Computed values

* indium gallium aluminum arsenide In$_{3}$Ga$_{2}$AlAs$_{6}$ in Pmm2, neutral vacant gallium site (Va$_{Ga}$), 24-atom cell: DFT-r2SCAN average outward relaxation of the first-neighbor shell around the defect -0.133 Å, maximum atomic displacement in the host lattice 0.246 Å
* SnGaMgN3 in Cc, V_N⁰ (next to 2 Ga, 1 Mg and 1 Sn), 36-site supercell, all Δμ = 0 relative to the elemental phases: DFT-r2SCAN formation energy E$_{f}$ 3.13 eV